Simulation summary

Within r²SCAN, an N dangling bond (backed by two Si) with O in place of the N near the interface of Si3N4 on Si(001) (in the amorphous Si3N4, 0.6 Å away from interface 2) (remark: one site in one model; shallow levels aren't counted) is found to have a stable defect charge state q from VBM to CBM of Si of 0.00 e.
The reaction Si-O + H2O → Si-OH + H-O of one molecule with one Si-O bond in porous organosilicate glass (SiCOH) with a CH3:Si ratio of 2:3 (Si27C18O45H54 model) (transition structure for one 1.63 Å bond taken as typical, between an attacked Si with 3 O and 1 C nearest neighbours and a leaving O with 2 Si at 133° to the bond) was studied in r2SCAN+rVV10 (remark: the glass is a bond-switching model), where its imaginary frequency ω_i of the unstable mode in an otherwise rigid glass equals 577 cm⁻¹, its interatomic distance from the attacked Si center to the leaving-group O equals 1.88 Å, its distance of the molecule's oxygen atom from the attacked silicon atom equals 1.89 Å, its distance between the O of the molecule and the transferred H equals 1.27 Å and its r(leaving O···transferred H) equals 1.14 Å.
Within PBE0-D3(BJ), the gas-phase reaction NiMe2(tmeda) → NiMe2 + tmeda (tmeda: tetramethylethylenediamine) (remark: not checked against measurements; a ground state's spin is unsure) is found to have a bond dissociation enthalpy at 298 K of 164.5 kJ/mol and a molar reaction entropy Δ_rS_m at 298 K and 1 bar of 231 J/(mol K).
the gas-phase ion-pair formation e⁻ + OH → O⁻ + H⁺ + e⁻ was studied in B2GP-PLYP-D3(BJ)//ωB97X-D3(BJ) (remark: not checked against measurements), where its thermochemical threshold at 0 K equals 16.47 eV.
Within rev-vdW-DF2//r2SCAN+rVV10, aniline adsorbed on W(110), with half a layer of O in threefold hollows (2×1) (1.13 nm² cell) (remark: not checked against measurements) is found to have a molecular ΔE_ads (negative for binding) of -1.18 eV.
Within harmonic transition-state theory on RPBE//rev-vdW-DF2, the reaction Rh(CH2CHCH2)3* + O* → Rh(CH2CHCH2)2* + CH2CHCH2O* on the Rh(111) surface (remark: a lower path, on which other bonds change too, may exist; only an estimate, as no saddle converged) is found to have a log₁₀(k_1/s⁻¹), forward step, per site with θ = 1 for each adsorbed reactant, T = 200 °C of 10.9, a log₁₀(k_1/s⁻¹), forward step, per site with θ = 1 for each adsorbed reactant, T = 300 °C of 11.2, a log₁₀(k_1/s⁻¹), forward step, per site with θ = 1 for each adsorbed reactant, T = 400 °C of 11.4 and a lg(k_rev/s⁻¹) at 300 °C, site-normalised, unit coverages of 3.3.
a Ga dangling bond (backed by three N) near the interface of SiO2 on the polar faces of GaN (0.7 Å into the GaN from interface 1, the Ga face, (0001), of GaN against SiO2, total charge +1, reaction: Ga-H + H on an anion → bare Ga + H2) was studied in r²SCAN (remark: one path at one site in one model; not checked against measurements), where its ΔE of the initial state vs. lone neutral DB, free H2 and one hole at E_VBM(GaN) equals -2.84 eV and its transition state (TS) energy with the zero set at the non-interacting neutral dangling bond, gas-phase H2 and GaN valence-band-edge hole equals -2.37 eV.
The Al-H pair (Al on Cu's site and interstitial H) in Cu (Fm-3m) (108-site supercell, 2.03 Å apart, sharing 4 host neighbours, H beside 5 Cu) was studied in r²SCAN (remark: not checked against measurements), where its E_b (positive if bound) equals -0.204 eV.
the reaction SiCl2OC(CH3)(CHC(CH3)(O))* → acac* + SiCl2* on Ni/Si-terminated NiSi(111) (acac: acetylacetonate) was studied in RPBE//rev-vdW-DF2 (remark: not checked against measurements; the surface itself rearranges), where its Δ_rE for separately adsorbed species equals -0.34 eV.
N on the O site (N(O)) in α-quartz silicon dioxide was studied in HSE06, where its shortest N–Si separation, defect charge +1 equals 1.80 Å, its N displacement from the ideal lattice site, charge state +1 equals 0.16 Å, its shortest N–Si separation, defect charge 0 equals 1.71 Å, its N displacement from the ideal lattice site, charge state 0 equals 0.12 Å, its shortest N–Si separation, defect charge -1 equals 1.61 Å and its N displacement from the ideal lattice site, charge state -1 equals 0.21 Å.
Within PBE0-D3(BJ)//ωB97X-D3(BJ), dissociative electron ionisation of an isolated TeO2Cl2 molecule into TeOCl2⁺, atomic oxygen and 2 outgoing electrons (remark: not checked against measurements) is found to have a thermochemical threshold at 0 K of 12.07 eV.
hcp Ru(10-11) with a flat, clean surface (cut with its top layer 1.71 Å above the next, primitive surface cell) was studied in PBEsol + Boltzmann transport (remark: the same calculation in r2SCAN missed its lab check), where its surface diffuseness 1 − p (0 = fully specular) equals 0.434, its ⟨Δρ·d⟩ per surface, average over current directions, thick film equals 3.93 μΩ cm nm, its thickness-normalized surface resistivity contribution, Δρ·t per surface, thick film, [1-210] current direction equals 3.69 μΩ cm nm, its thickness-normalized surface resistivity contribution, Δρ·t per surface, thick film, [10-1-2] current direction equals 4.17 μΩ cm nm, its diffuse scattering fraction 1 - p before relaxation (0 for specular scattering) equals 0.466 and its thickness-normalised excess resistivity Δρ·d for one surface of a thick film, 100% diffuse scattering equals 9.05 μΩ cm nm.